First-principles data

* baddeleyite-type HfO2, F(O)–Ba(Hf) complex, charge -3, on the O site with 3 Hf at 2.04 to 2.14 Å, atom: F with 2 Hf at 2.04 to 2.28 Å, 3 O at 2.26 to 2.58 Å and 1 Ba at 2.51 Å, part of the defect: HSE06 ΔSCF on r²SCAN geometries (remark: such values missed their lab check, which had only other elements) F 1s core-level binding energy shift relative to substitutional F on the O site in charge state +1 -2.01 eV